DFT results

Formula & Symmetry & Theory & Remark & Highest Γ-point phonon frequency [cm^-1] \\
\hline
NiH & Fm-3m & DFT-PBEsol & without LO-TO splitting & 603 \\